Task: estimate the rev-vdW-DF2 result for the transition-state structure for O diffusing into NiAl(110) (Al/Ni termination) (end states: most stable surface site and most stable subsurface site down to 2.15 Å, moving atom: the most weakly adsorbed of 4 O per cell (5.7 nm⁻²), others remain adsorbed) (remark: the saddle leads to a state with another adatom moved).
Answer: h_O above the clean-surface top atomic plane -0.44 Å, d$_{min}$(O–Al) 1.81 Å, d$_{min}$(O–Ni) 1.92 Å and distance from O to its nearest O neighbor in the adlayer 2.59 Å

Q: What does DD-PBE0 on HSE06 geometries give for a W$_{\mathrm{Hf}}$-Al$_{\mathrm{Zr}}$ pair in ordered Hf$_{0.5}$Zr$_{0.5}$O$_2$ [Pc, monoclinic] (polar orthorhombic phase, Hf and Zr in alternate (001) planes, charge -2, spin 3/2, about C1 symmetry, nucleus: Zr with 7 O at 2.05 to 2.24 Å, 3.42 Å from the atom with the most spin) (remark: not checked against measurements)?
A: The ⁹¹Zr nuclear quadrupole coupling constant (NQCC) is 17.1 MHz.

Q: What does RPBE//r2SCAN+rVV10 give for the reaction N(surface) + 3 HF(g) → 3 F(surface) + NH3(g) on a-Si$_3$N$_4$ with F and NH in a rearranged structure, after N → 3 F exchange at 2.6 N per nm² (cell area 1.16 nm²) (remark: not checked against measurements; a rebuilt layer, which a real surface needn't reach; its edge-sharing tetrahedra may be unusually reactive; one patch of a glass that a learned potential made)?
A: The coverage-averaged reaction energy, 1.7 nm⁻² → this coverage is -2.14 eV.

Q: What does r2SCAN+rVV10 give for the band of the skeletal bend at CH bonded to two C and Ru (mixed with the antisymmetric Ru-C stretch of CH bonded to two C and Ru; 4 modes per cell) at the reacting site after the step RuCp2 → Ru(C5H5)* + C5H5* on Ru(0001) with hcp-site O at one-quarter-monolayer coverage in a (2×2) arrangement (simulation cell of 1.0 nm²) (remark: such values missed their lab check in r2SCAN+rVV10; the product may have lower forms)?
A: The lowest harmonic normal-mode frequency within the band is 578 1/cm and the harmonic frequency ω of the band's highest-frequency mode is 615 1/cm.